Crystal  Space group  System  Theory  Formation energy per atom [eV/atom]
BaSrBiSbO$_{6}$  R3  -  r2SCAN+rVV10  -2.3
NaIn(SeO$_{4}$)$_{2}$  C2/m  -  r2SCAN+rVV10  -1.2
Sr$_{3}$Ag$_{2}$  R$\bar{3}$  -  r²SCAN  -0.2
LiY2Zn16  R3m  -  r2SCAN+rVV10  -0.3
Cu$_{7}$Ga  Fm$\bar{3}$m  -  r²SCAN  -0.1
CaMgAg  Pnma  -  r2SCAN+rVV10  -0.2
Ba$_{3}$Sb$_{2}$S$_{7}$  P1  -  r2SCAN+rVV10  -1.4
Ti$_{3}$Co$_{5}$  Cmmm  no spin  r²SCAN  -0.2
Mg$_{8}$Pt$_{4}$B  Fd$\bar{3}$m  -  r²SCAN  -0.7
KLaSiSe$_{4}$  P2$_{1}$  -  r²SCAN  -1.5
KZnAs  P63/mmc  -  HSE  -0.5
CdAsP  Pna2$_{1}$  -  HSEsol  -0.1
Zr3AlC2 MAX phase  P63/mmc  -  r²SCAN  -0.9
MnNi4Al3  Im-3m  -  r²SCAN  -0.6
Ce$_{2}$NiGe$_{3}$  P6/mmm  -  r²SCAN  -0.8
TmMn$_{4}$Al$_{8}$  I4/mmm  -  r²SCAN  -0.4
CdIn$_{2}$SnO$_{6}$  R3  -  r²SCAN  -1.7
Heusler Rh2CuSn  Fm-3m  -  r²SCAN  -0.4
La$_{10}$Te$_{19}$  P4$_{2}$/n  -  r2SCAN+rVV10  -1.7
Sc$_{3}$Te$_{2}$Se  C2/m  -  r²SCAN  -1.5
Co2AlGe2  P-3m1  -  r²SCAN  -0.2
PrPaO4  I41/amd  -  r²SCAN  -3.9
SrCuIn$_{4}$  Cmcm  -  r²SCAN  -0.3
Sr$_{2}$MnSi$_{2}$O$_{7}$  P$\bar{4}$2$_{1}$m  -  HSE  -2.9